Computed values

formula	symmetry	system	functional	remark	result
PtNiCu2Al6	P3m1	-0.5% biaxial strain in the (0001) plane	DFT (PBEsol)	-	volume 15 Å³/atom
tetragonal Ta2Cu3	I4/mmm	-	DFT (r2SCAN)	-	theoretical band gap 0.0 eV
orthorhombic Cu3Mo13	Amm2	+1.5% shear strain between [100] and [001]	hybrid DFT (HSE06)	-	theoretical band gap 0.0 eV
Al2TaC2	Immm	-	DFT (LDA)	-	density of states within about 0.2 eV of the Fermi level 0.439 states/eV per atom
Ti3Te4	C2/m	-	DFT (PBEsol)	-	formation energy -0.8 eV/atom
NiRuAl3	I4mm	-	vdW-DF	doubtful: it includes the strain energy of another functional's geometry	energy relative to the Cmmm order -41.62 meV/atom
orthorhombic Na2FeH4	Fmmm	spins parallel	DFT (PBEsol)	-	magnetic moment 0.1 μB/atom
rhombohedral CuIn2Bi	R3m	-	r2SCAN-L	-	theoretical band gap 0.0 eV
IrNi5CuAg	Immm	-	DFT (PBEsol)	-	formation energy 0.1 eV/atom
TiNb2	Cmcm	+1% biaxial strain in the (100) plane	hybrid DFT (HSE06)	-	density of states within about 0.2 eV of the Fermi level 1.014 states/eV per atom; energy relative to the unstrained cell 2.336 meV/atom; mean in-plane stress, positive in tension 2.022 GPa
monoclinic In2Ga2SSe3	Pm	-2.4% biaxial strain in the (001) plane	r2SCAN+rVV10	-	theoretical smallest direct gap 1.604 eV
MnPd5Sb	P4/mmm	-	DFT (r2SCAN)	-	magnetic moment 0.7 μB/atom
tetragonal ZrTi2N3	I4/mmm	-2.25% uniaxial strain along [110], other dimensions held	MVS	-	density of states within about 0.2 eV of the Fermi level 0.367 states/eV per atom
orthorhombic NbMoCu3Al3	Pmm2	-	DFT (r2SCAN)	-	longest distance from Al to its first shell of neighbours 2.986 Å
Pd8InSn2	C2/m	-	DFT (PBEsol)	-	density 11.35 g/cm³; mean distance to the nearest neighbour 2.672 Å; lattice constant a 14.31 Å; lattice constant b 4.085 Å; lattice constant c 6.349 Å; β of the conventional cell 108.4 °
monoclinic ditellurium iodide	C2/m	-	HSE06+D3	-	theoretical smallest direct gap 1.352 eV